Calculated properties

- Fe in Im-3m, Cr on Fe's site at the 1/2⟨111⟩ screw dislocation, Burgers vector 1/2⟨111⟩, line along ⟨111⟩, one defect per 7.4 Å of line: RPBE bulk value of the shortest Cr bond length 2.48 Å, q_Löwdin(Cr), bulk 0.22 e